compound & case & theory & remark & change in ionization potential relative to the bare film (from the bulk VBM, averaged over both surfaces) [eV] \\
\hline
unsupported (110) nanosheet comprising 6 cationic layers of t-ZrO$_2$ (P42/nmc) & orientation given for a 3.6 × 3.6 × 5.2 Å bulk cell, each surface carrying 2 adsorbed HCl per 26 Å² & one-shot HSE06 on r2SCAN+rVV10 orbitals and geometries & not checked against measurements; it may have no barrier to the lower form; sensitive to the arrangement of H; only metastable & 0.87 \\
free-standing (101) slab of polar orthorhombic (Pca21) Hf$_{0.5}$Zr$_{0.5}$O$_2$ with 12 cation layers & polarization along the c axis, alternating Hf/Zr layers, OH⁻ added to the positive side and H⁺ to the negative side, 1 of each per 37 Å² surface cell & one-shot HSE06 on r2SCAN+rVV10 orbitals and geometries & not checked against measurements; sensitive to the arrangement of H & -0.54 \\